Computed values

Nb6VPd [I4/mmm], (100) surface, 9.1 Å film | r²SCAN | E_surf 2.23 J/m^2
BaMg2S3 (010) surface [Immm], 10.3-Å-thick slab | GAM (remark: doubtful: it includes the strain energy of another functional's geometry) | E_surf 0.36 J/m^2
La2Pd6B (0001) surface [R-3m], 15.4-Å-thick slab | r²SCAN | E_surf 0.93 J/m^2
barium azide (BaN6) [P2_1/m], (010) facet, 4.3-Å-thick slab | HISS (remark: doubtful: it includes the strain energy of another functional's geometry) | E_surf 0.22 J/m^2